DFT results

Within HSE06 on r²SCAN geometries, an O atom (bonded to 2 In and 2 Zn; 3.73 Å from the defect) at interstitial H (charge -1; as a hydroxyl; nearest metals In at 2.6 Å, In at 2.6 Å, Ga at 2.7 Å, Ga at 2.8 Å and In at 2.8 Å) in low-density amorphous InGaZnO4 (5.24 g/cm³) (remark: such values missed their lab check; a learned potential made the glass; metals trap two of the electrons, and in HSE06 such forms are almost never as stable as charge +1; the sign means little, as η is near 1) is found to have a ¹⁷O quadrupole coupling constant (C_Q) of 3.44 MHz.

Within detailed balance with unit sticking on r²SCAN+rVV10//rev-vdW-DF2, SiHBr3/C54-TiSi2(111) (Si-terminated) (remark: the same calculation in rev-vdW-DF2 missed its lab check on binding energies; some starts fell apart, so it may be short-lived) is found to have a log10 of the rate constant for desorption in s⁻¹ at 200 °C of 12.5, a log10 of the rate constant for desorption in s⁻¹ at 300 °C of 13.1 and a log10 of the rate constant for desorption in s⁻¹ at 400 °C of 13.6.

the aminated (001) surface of monoclinic HfO2 with 3.8 bridging NH2 and 3.8 bridging OH groups per nm² was studied in r²SCAN ΔSCF on r²SCAN+rVV10 geometries (remark: its lab check passed, but had no case like this; the surface is metastable, as it has a lower form), where its E_B(O 1s) (interior site ~5 Å deep, E_vac = 0, calibrated to one experimental line) equals 534.71 eV.

loss of one Cl atom from adsorbed SiClCH₃ to the surface, forming SiCH₃* and Cl*, on Si-terminated NbSi₂(101̄2) was studied in harmonic transition-state theory on optB88-vdW//rev-vdW-DF2 (remark: the same calculation in rev-vdW-DF2 missed its lab check on barriers; only an estimate, as no saddle converged), where its log10 of the forward rate constant in s⁻¹ at 200 °C equals 9.8, its log10 of the forward rate constant in s⁻¹ at 300 °C equals 10.3, its log10 of the forward rate constant in s⁻¹ at 400 °C equals 10.6 and its base-10 logarithm of the per-site reverse rate constant in s⁻¹ at 300 °C and unit coverages equals 3.8.

Within LAK ΔSCF on r²SCAN geometries, a Ga atom (neighbours O at 1.82, 1.82 and 1.97 Å; H at 1.54 Å; nearest metal Ga at 2.91 Å; 1.54 Å from the defect) at an O vacancy holding two H (charge 0; as two H on metals; the missing O was bonded to 1 In and 2 Ga; nearest metals Ga at 1.9 Å, Ga at 2.0 Å, In at 2.2 Å, In at 3.5 Å and Ga at 3.7 Å) in amorphous In-Ga mixed oxide with a molar In-to-Ga ratio of 1:1 (remark: not checked against measurements; a learned potential made the glass) is found to have a Ga 2p chemical shift in binding energy, referenced to the average of all Ga sites in the defect-free film of 0.03 eV.

Within DFT-r2SCAN, Zn at an interstitial site in Al7BN8 (space group No. 8) (atomically ordered alloy) is found to have a distance between Zn and its nearest neighbor N in the +2 charge state of 1.90 Å and a distance between Zn and its nearest neighbor B in the 0 charge state of 1.88 Å.

An O atom (bonded to 3 Ga; 2.79 Å from the defect) at interstitial H (charge +1; as a hydroxyl; nearest metals Ga at 2.3 Å, Ga at 2.6 Å, Ga at 2.7 Å, Ga at 2.8 Å and Ga at 2.9 Å) in a-Ga2O3 was studied in DFT-r2SCAN (remark: such values missed their lab check; a learned potential made the glass; includes a lasting rearrangement of the glass), where its ¹⁷O quadrupole coupling constant (C_Q) equals 4.98 MHz and its electric-field-gradient (EFG) asymmetry η equals 0.35.

The etch step (*Ge)SiF3 + F(g) → *Ge• + SiF4(g) (F• breaking the last Si-Ge back bond, from the Si side; once the site has reacted with 2 F2; Ge in place of two of the site's Si neighbours) on Si(100)-(2×1), with one F on each dimer atom (1.18 nm² cell) was studied in r²SCAN+rVV10 (remark: other bonds change too), where its zero-point vibrational energy correction to the overall reaction energy, separated reactants to separated products equals 0.05 eV.

the reaction MoI4* + H* → MoI3* + HI* on Si-terminated Mo3Si(110) was studied in rev-vdW-DF2 (remark: this method missed its lab check; the barrier may be too low, as DFT didn't follow the whole path), where its activation energy relative to the separately adsorbed reactants equals 1.56 eV.

Cr on Si's site in 4H-SiC (space group P63mc) (in its lowest form at each charge) was studied in DFT-HSE06 (remark: not checked against measurements), where its minimum eigenvalue of the elastic dipole tensor P(q = -1), electron chemical potential at the VBM (positive for a defect that expands the host) equals 4.9 eV, its second-largest principal value of the elastic dipole tensor P_ij at q = -1 with the Fermi level at the valence band edge (positive sign for expansion) equals 7.0 eV and its largest principal elastic dipole component, q = -1, Fermi level referenced to and set at the VBM (positive sign for lattice dilation) equals 10.3 eV.

Within RPBE//r²SCAN+rVV10, the reaction O-VOCl2* + H2O → O-VOCl(OH)* + HCl (co-reactant's ligand exchange; following O-H* + VOCl3 → O-VOCl2* + HCl; the grafted V is bonded to one O of the surface) on α-cristobalite SiO2(101) surface with a single-silanol density of 4.9 nm⁻² (1.63 nm² simulation cell) (remark: not checked against measurements) is found to have an adsorption energy before reaction (negative if bound) of -0.34 eV, a net reaction energy including product desorption, from separated reactants to separated products of 0.31 eV, an overall reaction energy at the best site found, separated reactants to separated products of 0.11 eV, a pre-desorption reaction energy, from separated reactants to adsorbed products of 0.23 eV and an energy of desorption of the gaseous product of 0.08 eV.

P6_3mc ZnO with a substitutional Si_Zn concentration of 8.8×10²⁰ cm⁻³ (2.08% of Zn sites) (periodically doped with neutral impurities, r2SCAN cell parameters from before doping, excluding SOC) was studied in TASK on r²SCAN geometries (remark: the same calculation in HSE06 missed its lab check), where its Burstein–Moss shift ΔE_BM (undoped host, rigid bands, same electron concentration) equals 1.584 eV, its optical effective mass m*_opt from rigidly filling the undoped host's conduction band with as many electrons equals 0.506 m0 and its bare plasma energy for the same number of electrons in the rigid bands of the undoped host equals 2.19 eV.

the reaction Mo(PhMe)2(g) + 7 HCHO(g) → Mo(s) + 7 C2H2(g) + 7 CO(g) + 8 H2(g) was studied in CCSD(T) with measured sublimation enthalpies, where its 298 K reaction enthalpy equals 13.95 eV.

Within B2GP-PLYP-D3(BJ)//ωB97X-D3(BJ), gaseous GaCl(NH2) (name: amidochlorogallium) (remark: not checked against measurements) is found to have an IE_v of 8.71 eV, an adiabatic ionization potential of 7.42 eV, a VEA of 1.65 eV, an electron affinity E(optimized neutral) − E(optimized anion) of 2.25 eV and an anion vertical detachment energy of 2.82 eV.

Within HSE06 on r²SCAN geometries, Sn on Ge's site at the perfect screw dislocation in Ge (space group Fd-3m) (Burgers vector 1/2⟨110⟩, line along ⟨110⟩, core structure: glide set, reconstructed with a double period, one defect per 16.1 Å of line) (remark: the same calculation in r2SCAN missed its lab check in Si; an electronic state is unsure) is found to have an E_b to the dislocation (E_b > 0 attractive), E_F − E_VBM = 0.17 eV of 0.21 eV and an E_b to the dislocation (E_b > 0 attractive), E_F − E_VBM = 0.42 eV of 0.21 eV.

An O atom (in C8H10O2Ru; bonded to C, and to Ti of the surface; O-C 1.19 Å, O-surface Ti 2.24 Å) of the adsorbed product of the step Ru(dmbd)(CO)3 → Ru(dmbd)(CO)2* + CO* (dmbd = 2,3-dimethylbutadiene) on bare, unpassivated (100) TiN (adsorbate coverage of 0.86 per nm²) was studied in r²SCAN on r²SCAN+rVV10 geometries (remark: the product may have lower forms), where its ground-state q_Bader(O) equals -1.26 e, its Bader charge of O with the core hole (hole charge included) equals -0.78 e and its gain in QTAIM electron population of the adsorbate due to the core hole (exaggerates the charge transfer) equals 0.60.

Re on Nb's site at the coherent twin boundary on (112) in Nb (space group Im-3m) (after sliding sideways from the ideal structure) was studied in RPBE on r²SCAN geometries (remark: not checked against measurements), where its ΔE_seg (site adjacent to the fault plane, nearest position, negative = segregation favored) equals 0.228 eV and its E_seg at the most stable site near the fault, negative for binding equals 0.057 eV.

Fe on Si's site in GeSi3 (space group P-4m2) (an ordered alloy, on the 2g site with 2 Si + 2 Ge neighbours at a mean 2.38 Å) was studied in DD-RSH-CAM, where its distance between Fe and its nearest neighbor Si in the 0 charge state equals 2.44 Å, its Fe off-site displacement, q = 0 equals 0.05 Å, its distance between Fe and its nearest neighbor Si in the -1 charge state equals 2.44 Å and its Fe off-site displacement, q = -1 equals 0.03 Å.

a shorted capacitor of polar (Pca21) Hf0.5Zr0.5O2 (001) between Si-ended CoSi2(001) electrodes (12 cation planes thick, ordered alloy, fluorite-type CoSi2 strained to fit the film, abrupt single-domain model, polarization counted from cubic fluorite) was studied in r²SCAN+rVV10 (remark: not checked against measurements), where its mean out-of-plane polar shift between the cation and anion sublattices in the bulk equals 0.29 Å.

Within DFT-r2SCAN, the Al adatom on the Al/Lu-terminated (100) surface of Cu3Au-type Al3Lu (ideal bulk truncation, energetically most favorable termination) (remark: not checked against measurements) is found to have an E_f,eff (300 °C, stoichiometric bulk reference) of 1.13 eV.

Within r²SCAN+rVV10, polar orthorhombic (Pca21) Hf0.5Zr0.5O2 with Si on 6.25% of the cation sites ((111) film at 0% biaxial strain, one quasi-random Hf15Zr15Si2O64 cell, single domain, axis 1 the long one and 3 along the polarization as counted from fluorite) is found to have a clamped-ion piezoelectric constant e33 of 0.53 C/m2, an e33^int of -2.19 C/m2 and a clamped-ion elastic stiffness constant c33 of 460 GPa.

Co replacing Si in moly disilicide (MoSi2) (space group No. 139) was studied in RPBE, where its local magnetic moment of the Co defect atom, positive when parallel to the cell's total moment equals 1.60 Bohr magnetons.

Within LAK + Boltzmann transport with a constant relaxation time, Al2Y (space group No. 227) (r2SCAN-relaxed structure) (remark: the same calculation in r2SCAN missed its lab check on Hall coefficients for a constant mean free path) is found to have a 295 K ordinary Hall coeff. (low field, − for electrons, + for holes) of 2.68 ×10⁻¹⁰ m³/C.

a Si vacancy near the interface of SiO2 on Si(001) under 1.5% biaxial compression (Si side of interface 1, 2.1 Å in, site bound to 4 Si) was studied in DFT-HSE06 (remark: one site in one model), where its net spin moment of the cell at charge -1 equals 1 Bohr magnetons, its nearest Si–Si spacing across the vacancy for q = -1 equals 2.61 Å and its largest atomic Hirshfeld spin population, on Si, charge state -1 equals 0.43 Bohr magnetons.